Calculated properties

formula  system  functional  remark  O 1s binding energy shift in the initial-state approximation, relative to the O mean in the pristine film [eV]  O 1s binding energy shift without final-state effects, relative to the same atom in the absence of the defect [eV]
low-density a-InGaZnO4 (ρ = 5.24 g/cm³)  O atom (bonded to 2 In and 1 Ga; 2.86 Å from the defect) at an O vacancy (charge 0; the missing O was bonded to 2 Ga and 1 Zn; nearest metals Zn at 1.5 Å, Ga at 1.5 Å, Ga at 2.6 Å, In at 3.3 Å and In at 3.8 Å)  DFT-r2SCAN  not checked against measurements; a learned potential made the glass; includes a lasting rearrangement of the glass; with the core hole its sign may differ  -0.36  -0.38